DFT-PBEsol predicts that EuCu4Sn2 intermetallic in I4/mcm, no. 140 has a formation energy of -0.28 eV/atom.

r2SCAN+D3(BJ) predicts that AlInSi2S6 in P312 has a formation energy of -0.88 eV/atom.

DFT-PBEsol gives the potassium silver mercury sulfide KAgHgS2 in P1, no. 1 a formation energy of -0.48 eV/atom.

SevenNet-l3i5 (machine-learned potential) gives Cu5AgNi2 intermetallic in I4/mmm, no. 139 a formation energy of 0.02 eV/atom.

RPA@r2SCAN gives CdI2-type SiS2 in P-3m1, no. 164 a formation energy of -0.79 eV/atom. In the lab, SiS2 (Ibam) shows a formation enthalpy of -250.6 kJ/mol, or -0.8658 eV/atom (298 K).

DFT-PBEsol gives sulvanite-type Cu3VSe4 (started as P-43m) a formation energy of -0.46 eV/atom.

N12 gives CuAuIn3 intermetallic in P2/m, no. 10 (remark: doubtful: it includes the strain energy of another functional's geometry) a formation energy of 0.00 eV/atom.

optB88-vdW gives the lutetium vanadium nitride LuVN2 in P63/mmc, no. 194 a formation energy of -1.73 eV/atom.

RPA@PBEsol gives Mn2CuIn in F-43m (remark: doubtful: it includes the strain energy of another functional's geometry) a formation energy of 0.02 eV/atom.

DFT-HSE06 predicts that the uranium nickel germanide UNi2Ge2 in I4/mmm, no. 139 (remark: not the ground state) has a formation energy of -0.68 eV/atom.

MS0 gives Ni2P2O7 in C2/m, no. 12 (remark: doubtful: it includes the strain energy of another functional's geometry) a formation energy of -2.02 eV/atom.

DFT-HSE06 predicts that the chromium gallium carbide Cr3GaC2 in P63/mmc, no. 194 (remark: doubtful) has a formation energy of 0.12 eV/atom.

DFT-r2SCAN gives FeRh5Ni2 in I4/mmm a formation energy of -0.02 eV/atom.

SevenNet-0 (machine-learned potential) predicts that RbPrS2 in R-3m has a formation energy of -1.83 eV/atom.

WC predicts that L12 NbAl3 has a formation energy of -0.27 eV/atom. When NbAl3 (I4/mmm) is measured, the formation enthalpy is -28.4 kcal/mol (298 K).

SOGGA11 gives Cr7Ge in I4/mmm (remark: doubtful: it includes the strain energy of another functional's geometry) a formation energy of 0.04 eV/atom.

MACE-MPA-0 (machine-learned potential) predicts that IrCu6 intermetallic in Fmmm, no. 69 has a formation energy of 0.09 eV/atom.

N12 gives CoNi3Cu3 in I4mm (remark: doubtful: it includes the strain energy of another functional's geometry) a formation energy of 0.06 eV/atom.

DFT-PBEsol gives SrIn2S4 in I422 a formation energy of -1.02 eV/atom.

DFT-HSE06 predicts that Ga5AlN2As4 in P3m1 (remark: doubtful: it includes the strain energy of another functional's geometry) has a formation energy of -0.22 eV/atom.

MS-B86bl gives ZrTiAs2Se2 in C2/c, no. 15 (remark: doubtful: it includes the strain energy of another functional's geometry) a formation energy of -0.99 eV/atom.

DFT-r2SCAN predicts that tetrataenite (NiFe) (remark: not the ground state) has a formation energy of 0.08 eV/atom.

SevenNet-0 (machine-learned potential) predicts that the strontium indium selenide Sr2In2Se5 in Ima2, no. 46 has a formation energy of -1.17 eV/atom.

TM predicts that the hafnium niobium sulfide HfNbS4 in C2/m, no. 12 (remark: doubtful: it includes the strain energy of another functional's geometry) has a formation energy of -1.36 eV/atom.

DFT-r2SCAN gives RhGa2 intermetallic in P4/mmm, no. 123 a formation energy of -0.49 eV/atom.

DFT-r2SCAN predicts that the cobalt magnesium silicide Co2MgSi in Fm-3m, no. 225 has a formation energy of -0.21 eV/atom.

DFT-HSE06 gives the manganese iron hafnium germanide MnFeHfGe2 in I-4m2, no. 119 (remark: doubtful) a formation energy of -0.30 eV/atom.

DFT (LDA) gives PbNi2Br6 in P-31m a formation energy of -0.81 eV/atom.

DFT (LDA) gives the bismuth lead oxide Bi2PbO5 in Cmc21, no. 36 (remark: doubtful: it includes the strain energy of another functional's geometry) a formation energy of -1.30 eV/atom.

DFT-HSE06 predicts that Bi3AsS3 in P21/m has a formation energy of -0.21 eV/atom.

DFT-PBEsol gives V5Cr3 intermetallic in P4/mmm, no. 123 a formation energy of -0.07 eV/atom.

LAK gives HfTi5Sn2O in Cm (remark: doubtful: it includes the strain energy of another functional's geometry) a formation energy of -0.79 eV/atom.